First-principles data

formula  case  theory  remark  result
interstitial F in amorphous In-Ga-Zn oxide (In:Ga:Zn = 4:2:3)  mean over sites  HSE06 (relaxed in HSE06) + transition-state theory with r²SCAN prefactors  a learned potential made the glass; not checked against measurements; a lower hop is often missed; one hop doesn't show how mobile it is  log10 of the lowest-barrier hop rate per second, charge -1, F moving to another site, at 100 °C -3.9; log10 of the lowest-barrier hop rate per second, charge -1, F moving to another site, at 250 °C 0.9; log10 of the lowest-barrier hop rate per second, charge -1, F moving to another site, at 400 °C 3.6
amorphous tin zinc oxide (Sn:Zn = 1:1 in atomic ratio) with interstitial hydrogen  mean of the values at the individual sites  HSE06 + transition-state theory with r²SCAN prefactors  a learned potential made the glass; not checked against measurements  log10 of the proton hop rate (s⁻¹) to another O, lowest-barrier hop, charge state +1, 100 °C 5.0; log10 of the proton hop rate (s⁻¹) to another O, lowest-barrier hop, charge state +1, 250 °C 7.3; log10 of the proton hop rate (s⁻¹) to another O, lowest-barrier hop, charge state +1, 400 °C 8.6
Cl dopant at the O site of amorphous In-Ga-O with cation ratio In:Ga = 1:1  mean of the values at the individual sites  HISS + transition-state theory with r²SCAN prefactors  a learned potential made the glass; not checked against measurements; a lower hop is often missed; one hop doesn't show how mobile it is  log10 of the lowest-barrier hop rate per second, charge +1, Cl moving to another site, at 100 °C -15.8; log10 of the lowest-barrier hop rate per second, charge +1, Cl moving to another site, at 250 °C -7.6; log10 of the lowest-barrier hop rate per second, charge +1, Cl moving to another site, at 400 °C -3.0
an O vacancy holding two H in amorphous In-Ga-Zn oxide (In:Ga:Zn = 10:1:1)  mean over sites  HSE06 (relaxed in HSE06) + transition-state theory with r²SCAN prefactors  a learned potential made the glass; not checked against measurements; in r2SCAN it would probably ionise first at some sites; a larger cell would probably lower r2SCAN's barrier at most sites  log10 k, k in s⁻¹, for the lowest-barrier conversion of two H on metals into one H on metal and one hydroxyl, charge state 0, 100 °C -4.7; log10 k, k in s⁻¹, for the lowest-barrier conversion of two H on metals into one H on metal and one hydroxyl, charge state 0, 250 °C 0.4
O vacancy occupied by a single H atom in amorphous Al-Sn-Zn-O (Al:Sn:Zn = 1:2:4)  mean of the values at the individual sites  DD-PBE0 + transition-state theory with r²SCAN prefactors  a learned potential made the glass; not checked against measurements  lg(k/s⁻¹) for the lowest-barrier H jump from metal to metal at 100 °C in charge state +1 -8.9; lg(k/s⁻¹) for the lowest-barrier H jump from metal to metal at 250 °C in charge state +1 -2.6; lg(k/s⁻¹) for the lowest-barrier H jump from metal to metal at 400 °C in charge state +1 0.8
interstitial N2 in amorphous InGaZnO_x (In:Ga:Zn = 2:1:3)  averaged over sites bordering voids  r²SCAN + transition-state theory  a learned potential made the glass; not checked against measurements; a lower hop is often missed; one hop doesn't show how mobile it is  log10 of the lowest-barrier hop rate per second for N2 migration, charge 0, at 100 °C -10.5; log10 of the lowest-barrier hop rate per second for N2 migration, charge 0, at 250 °C -3.9; log10 of the lowest-barrier hop rate per second for N2 migration, charge 0, at 400 °C -0.2
Cl_O in amorphous In-Ga-Zn-O (In:Ga:Zn = 3:1:1)  mean of the values at the individual sites  HISS + transition-state theory with r²SCAN prefactors  a learned potential made the glass; not checked against measurements; a lower hop is often missed; one hop doesn't show how mobile it is  log10 of the lowest-barrier hop rate per second, charge +1, Cl moving to another site, at 100 °C -11.4; log10 of the lowest-barrier hop rate per second, charge +1, Cl moving to another site, at 250 °C -4.4; log10 of the lowest-barrier hop rate per second, charge +1, Cl moving to another site, at 400 °C -0.6
interstitial H in amorphous In-W-Zn oxide (In:W:Zn = 3:1:2)  mean over sites  r²SCAN + transition-state theory  a learned potential made the glass; not checked against measurements  log₁₀ Γ (Γ in s⁻¹), minimum-barrier hop from metal-bonded H to hydroxyl, charge -1, T = 100 °C 1.2; log₁₀ Γ (Γ in s⁻¹), minimum-barrier hop from metal-bonded H to hydroxyl, charge -1, T = 250 °C 4.6; log₁₀ Γ (Γ in s⁻¹), minimum-barrier hop from metal-bonded H to hydroxyl, charge -1, T = 400 °C 6.5
interstitial hydrogen in amorphous indium tin zinc oxide (In:Sn:Zn = 1:1:1)  mean of the values at the individual sites  HSE06 (relaxed in HSE06) + transition-state theory with r²SCAN prefactors  a learned potential made the glass; not checked against measurements; leaves out hops that are too fast for the theory, which lowers the mean  log10 of the proton hop rate (s⁻¹) to another O, lowest-barrier hop, charge state +1, 100 °C 4.2; log10 of the proton hop rate (s⁻¹) to another O, lowest-barrier hop, charge state +1, 250 °C 6.8; log10 of the proton hop rate (s⁻¹) to another O, lowest-barrier hop, charge state +1, 400 °C 8.2
O vacancy holding one H in amorphous In-Sn oxide (In:Sn = 9:1)  mean of the values at the individual sites  r²SCAN + transition-state theory  a learned potential made the glass; not checked against measurements; in r2SCAN it would probably ionise first at most sites  lg(k/s⁻¹) for the lowest-barrier H jump from metal to metal at 100 °C in charge state +1 -6.2; lg(k/s⁻¹) for the lowest-barrier H jump from metal to metal at 250 °C in charge state +1 -0.7; lg(k/s⁻¹) for the lowest-barrier H jump from metal to metal at 400 °C in charge state +1 2.3